Within LAK on r2SCAN geometries, a Ga atom (bonded to 4 O; 2.35 Å from the defect) at interstitial H (charge -1; as a hydroxyl; nearest metals Ga at 2.4 Å, Ga at 2.6 Å, Ga at 2.6 Å, Zn at 2.7 Å and Zn at 2.8 Å) in a-InGaZnO (In:Ga:Zn = 1:1:4) (remark: such values missed their lab check; a learned potential made the glass; it may ionize in a larger cell; metals trap two of the electrons, and in HSE06 such forms are almost never as stable as charge +1; includes a lasting rearrangement of the glass) is found to have a quadrupole coupling C_Q of ⁷¹Ga of -8.5 MHz.
the reaction of B(CH₃)₃ with CH₃CH₂OH to form B(CH₃)₂(OCH₂CH₃) and CH₄ in the gas phase was studied in ωB97X-D3(BJ), where its reaction entropy at 298 K and 1 bar equals -30.4 J/(mol K) and its zero-point contribution to the reaction enthalpy equals 1.7 kJ/mol.
Within r2SCAN ΔSCF, a W dopant on a Hf site adjacent to an Y dopant on a Hf site in monoclinic HfO₂ (P2₁/c, #14) (charge +1, atom: W with 7 O at 1.86 to 2.22 Å, part of the defect) (remark: such values missed their lab check, which had only other elements) is found to have a core-level W 4f binding-energy shift (relative to W on Hf's site at charge +2) of -0.27 eV, an initial-state part of the W 4f shift (relative to W on Hf's site at charge +2) of -0.29 eV and a final-state (screening) part of the W 4f shift (relative to W on Hf's site at charge +2) of 0.02 eV.
the formation of cyclo[CCHCHCHCHCH]* and H* from C₆H₆* on the (100) surface of Rh was studied in rev-vdW-DF2 (remark: not checked against measurements), where its reaction energy (each species adsorbed separately) equals 0.91 eV.
A substitutional Au dopant adjacent to a substitutional N dopant in c-Si (net spin 1 μB at charge +1 and 2 μB at charge 0) was studied in hybrid DFT (HSE06) (remark: the spin is unsure; from an extrapolated curve; such barriers missed their lab check, and real ones can be far lower), where its classical capture barrier from the configuration-coordinate curves (electron capture at charge +1) equals 1.81 eV and its classical capture barrier from the configuration-coordinate curves (hole capture at charge 0) equals 0.02 eV.
Within hybrid DFT (HSE06), a La dopant on a Zr site adjacent to a Ta dopant on a Zr site in monoclinic ZrO₂ (P2₁/c, #14) (charge +1, spin 1/2, about C1 symmetry, nucleus: O with 3 Zr at 2.06 to 2.16 Å, 2.79 Å from the atom with the most spin) (remark: a lower, rearranged state exists) is found to have a principal ¹⁷O hyperfine value (smallest in size) of 0.04 MHz, a principal ¹⁷O hyperfine value (middle in size) of -0.09 MHz, a principal ¹⁷O hyperfine value (largest in size) of -11.4 MHz and a core-polarization part of the isotropic ¹⁷O hyperfine coupling of 3.02 MHz.
Within harmonic transition-state theory on rev-vdW-DF2, the reaction SiI3OCH(CH3)2* → SiI2OCH(CH3)2* + I* on Si/Ti-terminated Ti5Si3(0001) (remark: this method missed its lab check on barriers; the program warned about an electronic state; it probably has a faster way to split) is found to have a log10 of the backward rate constant in s⁻¹ (300 °C, per site at unit coverages) of -9.1 and a log10 of the reaction probability per collision from the gas (300 °C) of 0.0.
NH2 adsorbed on AlN(0001), with three F for every four top Al atoms (coverage 1.00 per nm², intact) was studied in r2SCAN+rVV10 (remark: not checked against measurements; the slab has an unscreened polarization field; a bond of the surface opens), where its adsorption energy (negative if bound) equals -2.36 eV.